Computed values

r²SCAN predicts that InPt5Si (P4/mmm) has an atomic volume of 15.9 Å³ per atom.